Computed values

According to RPA@r2SCAN, orthorhombic N3 Nb3 Ti1 (space group Immm) has a formation enthalpy of -1.16 eV atom⁻¹.
At the r2SCAN+rVV10 level, monoclinic Hf1 Nb1 Se1 Te3 (space group Pm) shows a formation enthalpy of -0.84 eV atom⁻¹.
According to HSE06, tetragonal Ag6 Al1 Zr1 (space group P4/mmm) has a formation enthalpy of -0.01 eV atom⁻¹.
In experiments on MnTe2 (Pa-3), the formation enthalpy is -125.6 kJ/mol. According to RPA@PBEsol, 1T-MnTe₂ (space group P3̄m1) (remark: doubtful: it includes the strain energy of another functional's geometry) has a formation enthalpy of -0.33 eV atom⁻¹.
According to PBEsol, trigonal Al3 As8 Ga3 In2 (space group P3m1) (P3m1 order with 40% unlike pairs) has a formation enthalpy of -0.30 eV atom⁻¹.
According to LAK, monoclinic C4 Hf1 W2 Zr1 (space group C2/m) (remark: doubtful: it includes the strain energy of another functional's geometry) has a formation enthalpy of -0.45 eV atom⁻¹.
At the PET-OMat-S (machine-learned potential) level, Ag5NiSn2 (space group R3m) shows a formation enthalpy of 0.03 eV atom⁻¹.
At the r2SCAN level, tetragonal Cs1 Mg1 P1 (space group P4/nmm) shows a formation enthalpy of -0.78 eV atom⁻¹.